Calculated properties

Within binary-encounter-Bethe (BEB) theory on Hartree-Fock orbitals with an ωB97M-V threshold, gaseous SbOCl3 (name: trichlorooxoantimony) (remark: this method missed its lab check) is found to have a peak electron-impact TICS of 13.4 Å². a short-circuited NiAl(110)/wurtzite ZnO(0001)/NiAl(110) capacitor (8-cation-plane slab, NiAl in the CsCl structure epitaxially strained to the slab, atomically abrupt contacts, no domain walls) was studied in r²SCAN+rVV10 (remark: not checked against measurements), where its lowest eigenvalue of the in-plane strain tensor of the electrode matched to the film (tension positive) equals -2.2 % and its maximum principal strain of the electrode matched to the film (tensile positive) equals -0.1 %. Within HSE06 hybrid DFT, a Re dopant on a Ga site in monoclinic Ga2O3 (Ga site, CN = 6 (O), d_avg = 2.00 Å, M = 2 μB (q = +2), 3 μB (q = +1)) is found to have an E(+/2+) - E_VBM of 1.79 eV and an E_CBM - E(+/2+) of 2.42 eV. Within HSE06 hybrid DFT, a Mn dopant on an Al site in 2H-AlN (charge 0, spin 2, about C3v symmetry, nucleus: Al with 4 N at 1.89 to 1.92 Å, 4.93 Å from the atom with the most spin) (remark: the isotropic part lacks core polarization) is found to have an isotropic ²⁷Al HFCC of 0.23 MHz and a ²⁷Al dipolar hyperfine coupling b (A∥ = a_iso + 2b) of 0.15 MHz.